{"compound": "GaAlN₂", "space_group": "P4/mmm", "system": "under 10 GPa pressure", "method": "GGA-PBEsol", "remark": "without LO-TO splitting", "highest phonon wavenumber at q = 0 (without LO–TO splitting) [1/cm]": 679}
{"compound": "3C-SiC", "space_group": "F4̄3m", "system": "biaxially strained by +3% in the (110) plane", "method": "revPBE+D3", "hole effective mass (harmonic mean over directions) [m_0]": 0.504, "strain-induced change in total energy [meV per atom]": 31.76, "direction-averaged in-plane stress σ_ip (positive for tension) [GPa]": 15.24, "expt.": "unstrained SiC (3C, F-43m): hole mass = 0.45 m_e"}
{"compound": "famatinite-type InGa₃P₄", "method": "GGA-PBEsol", "hole effective mass (harmonic mean over directions) [m_0]": 0.200}
{"compound": "face-centered cubic Hf", "method": "PET-MAD-S 1.6 (machine-learned potential)", "longitudinal wave velocity of the polycrystalline aggregate [km/s]": 2.929, "shear sound speed (polycrystalline) [km/s]": 1.449, "θ_D from the mean sound velocity [K]": 171.6, "expt.": "Hf (P63/mmc): longitudinal speed of sound = 3.86 km/s (ultrasonic), Debye temperature = 260 K (calorimetric); Hf (hcp, P63/mmc): transverse speed of sound = 2000 m/s"}